First-principles data

r2SCAN gives an In atom (neighbours O at 2.02, 2.04, 2.24, 2.26 and 2.37 Å; nearest metal Ga at 2.91 Å; 2.26 Å from the defect) at an O vacancy (charge +1; the missing O was bonded to 2 In and 2 Zn; nearest metals Zn at 1.9 Å, In at 2.2 Å, In at 2.3 Å, Zn at 2.5 Å and Zn at 3.2 Å) in a-InGaZnO4 model prepared by cooling at 270 K/ps (remark: a learned potential made the glass; this form is never the stable one in HSE06) a net s spin on the atom (in its PAW sphere) of 0.010 electrons, a net p spin on the atom (in its PAW sphere) of 0.009 electrons and a net d spin on the atom (in its PAW sphere) of 0.007 electrons.